Simulation summary

According to r2SCAN+rVV10//rev-vdW-DF2, the reaction cyclo[CH(SiI)CHCHCHCH]* → cyclo[CH(Si)CHCHCHCH]* + I* on Ni/Si-terminated NiSi(010) (axes b < a < c) (remark: the same calculation in rev-vdW-DF2 missed its lab check; the saddle has no imaginary mode on a rigid slab) has an activation energy (Ea) relative to the adsorbed reactant state of 0.39 eV.